Simulation summary

HSE gives Y on C's site in 4H-SiC (space group P63mc) (4H polytype, quasi-cubic (k) C site, charge +2, 1 unpaired electron, Y relaxed off the site) (remark: from a small supercell, whose images affect the defect strongly) a d(Y–Si) for the nearest Si atom among the neighbours of Y and of its original site of 2.35 angstrom, a longitudinal spring constant between yttrium and its nearest silicon atom among the neighbors of its relaxed and initial positions of 15.2 eV/Å², a 2nd shortest Y–Si distance, counting neighbors of Y and of its unrelaxed position of 2.35 angstrom, a k_stretch(Y–Si) for the 2nd nearest Si neighbouring Y or its starting site of 18.6 eV/Å², a distance r(Y–C) to the 2 nearest C atoms adjacent to Y or to its site before relaxation of 2.44 angstrom and an Y–C stretching force constant for the 2 nearest C atoms among the neighbors of Y and of its initial site of 5.5 eV/Å².